Calculated properties

H-decorated O vacancy near the interface of amorphous ZrO2 on amorphous SiO2, 1.2 Å from interface 1 on the amorphous ZrO2 side | HISS (remark: one site in one model; shallow levels aren't counted; the passivant doesn't stay bonded at the defect; includes a wider rearrangement of the stack; its depth differs with its charge) | stable defect charge at E_F − E_V = 0, with E_V that of a-ZrO2: 3 e | stable charge state at the CBM of amorphous ZrO2: 1 e
SiH3 adsorbed on a silicon-terminated Mo3Si(110) slab precovered with 7.4 bromine atoms per nm², surface cell area 1.35 nm² | RPBE//rev-vdW-DF2 (remark: the same calculation in rev-vdW-DF2 missed its lab check on clean surfaces; the layer rearranges into a higher form than its reference, and a lower one may exist; an adsorbed state may be short-lived) | formation energy ΔE_f with respect to gaseous SiH4 and H2: 1.19 eV | change in adsorption energy relative to the clean surface (positive = weaker binding): 1.86 eV
clean (110) surface of GaAs, surface As atom (bonded to 3 Ga, and to Ti of the adsorbate; 0.2 Å below the adsorbate-free surface's top heavy atom) beside intact adsorbed Ti(NMe2)4, adsorbed at an areal density of 0.74/nm² | r²SCAN ΔSCF on r²SCAN+rVV10 geometries (remark: its lab check passed, but had no case like this) | As 3d5/2 core-level shift with respect to the substrate line: -0.48 eV | initial-state component of the As 3d5/2 binding energy shift with respect to the substrate line: -0.60 eV | final-state component of the As 3d5/2 CLS (referenced to the substrate line): 0.12 eV
β-Si3N4(0001) with a NH2 coverage of 6.0 nm⁻² and a NH coverage of 6.0 nm⁻², etch step (*N)2(*NH)SiF + HCl(g) → (*N)(*NH)SiClF + *NH (HCl breaking the Si-N back bond (to *N)), 1.50 nm² surface cell | RPBE//r²SCAN+rVV10 (remark: not checked against measurements) | reaction energy relative to the separated reactants: 1.88 eV | reaction energy from the separated reactants to the product, at the best site found: 0.99 eV
acetic acid adsorbed on bare TiC(100), coverage 0.82 per nm², intact | r²SCAN+rVV10 | adsorption-induced deformation energy of the surface: 0.12 eV | ΔE_def of the adsorbate: 0.16 eV | ΔE_int of the deformed adsorbate and slab: -1.38 eV | nonlocal dispersion contribution to the adsorption energy: -0.24 eV
rhombohedral Bi2Te3 in R-3m, Mg on Bi's site | r²SCAN+rVV10 | magnesium Bader net charge at a total defect charge of -1: 1.61 e
AlN(10-10), with one NH2 on each top Al and one H on each top N, band of the N-H stretch of weakly hydrogen-bonded NH bonded to Al and Hf (one mode per cell) at the reacting site before the step N-H* + N-Hf(NH2)3* → (N)2Hf(NH2)2* + NH3 (earlier: HfCl4 binds at N-H and loses Cl as HCl, then NH3 replaces the grafted group's Cl with NH2, releasing HCl (three times)), 0.9 nm² cell | r²SCAN+rVV10 (remark: not checked against measurements) | IR intensity per cell with the field normal to the surface: 2.0 km/mol
α-cristobalite SiO2(101) with 4.9 single silanols per nm², band of the O-H stretch of hydrogen-bonded OH bonded to Si (the higher in wavenumber of 2 such; one mode per cell) at the reacting site after the step O-SiMe3* + ZrCp(NMe2)3 → O-Zr(C5H5)(NMe2)2* + SiMe3(NMe2) (earlier: SiMe3(NMe2) binds at O-H and loses NMe2 as HNMe2), 1.6 nm² cell | rev-vdW-DF2 (remark: not checked against measurements; the product may have lower forms) | IR intensity per cell with the field normal to the surface: 17 km/mol
bare Ru(0001), one impact of a neutral 25 eV Cl atom, incident along the normal, on a line that passes 0.77 Å from Ru at the top and 1.30 Å from Ru 2.0 Å below the top, slab at 0 K, at the moment of the greatest force on the projectile | r²SCAN (remark: not checked against measurements; one trajectory, not a mean) | potential energy V (zero for the slab at rest with the projectile far away): 12.87 eV
amorphous SiBCN with 8% H (modelled as Si28B24N54C8H10), one Xe atom, at one cell's bottleneck, centred 1.73 Å from the nearest atom of the undisturbed glass, closest contact Xe to H 2.35 Å | rev-vdW-DF2 on r²SCAN+rVV10 geometries (remark: not checked against measurements; the glass is a bond-switching model; bonds of the glass change; what the saddle joins is unconfirmed; a structure isn't fully relaxed; the barrier is only a lower bound for its path; one of the path's saddles is unconfirmed, so the barrier may be too low) | bottleneck energy of the easiest permeation path through the glass, relative to the permeant in vacuum: 6.57 eV
Ge4 S1 Se3 in P-1, Ge-site Pt, ordered alloy, Wyckoff 2i, site coordination 1 S + 2 Se, d_avg = 2.53 Å | r²SCAN+rVV10 with HSE06 band edges | zero-phonon energy for hole capture at a centre of charge -1: 0.78 eV | reorganisation energy λ for hole capture by a centre of charge -1: 0.41 eV
bare monoclinic HfO2(-111), C atom (in C4H10Ga; bonded to 3 H and C; 2.3 Å above the adsorbate-free surface's top heavy atom) of the adsorbed product of the step GaEt3 → GaEt2* + Et*, coverage 0.76 per nm² | HSE06 ΔSCF on r²SCAN+rVV10 geometries (remark: its lab check passed, but had no case like this; the product may have lower forms) | C 1s core-level binding energy (CLBE, from the surface's pre-adsorption vacuum level, aligned to one measured peak): 290.02 eV
amorphous indium-zinc oxide (2:1 In:Zn), O atom (bonded to 3 In and 1 Zn; 3.28 Å from the defect) at interstitial H (charge +1; as a hydroxyl; nearest metals Zn at 2.4 Å, In at 2.6 Å, In at 2.7 Å, In at 2.7 Å and Zn at 3.0 Å) | HSE06 on r²SCAN geometries (remark: such values missed their lab check; a learned potential made the glass; includes a lasting rearrangement of the glass) | ¹⁷O quadrupole coupling C_Q (eQV_zz/h): 2.74 MHz
Ni(CH2CHCH2)* + H* → Ni* + CH3CHCH2* step on the Al-terminated (10-11) facet of Ni2Al3 | rev-vdW-DF2 (remark: this method puts whole depositions too far uphill) | reaction energy with each species adsorbed separately: 0.15 eV
porous organosilica glass (SiCOH) with Me/Si = 2/3 (simulation cell: Si27C18O45H54), reaction Si-CH3 + HBr → Si-Br + CH4 of one molecule with one Si-CH3 bond, one representative site, d(Si–C) = 1.84 Å, attacked Si bound to 3 O + 1 C, leaving C to 3 H + 1 Si, ∠Si–C–X = 110°, 111°, 111° | transition-state theory on r²SCAN+rVV10 (remark: not checked against measurements; the glass is a bond-switching model; may be several orders of magnitude too high; no tunnelling or back reaction) | common logarithm of the rate constant in s⁻¹ at T = 25 °C, given a molecule neighboring the bond: -19.6 | base-10 logarithm of the per-bond reaction rate in s⁻¹ under equilibrium with the gas phase (p = 1 bar, T = 25 °C): -21.0
WO(CH3)Cl3 + H → WOCl3 + CH4 reaction with all species adsorbed on W(110) | RPBE//rev-vdW-DF2 (remark: the barrier may be far too high, as the path may not begin at the reactant's lowest pose) | activation barrier with respect to the separately adsorbed reactants: 1.26 eV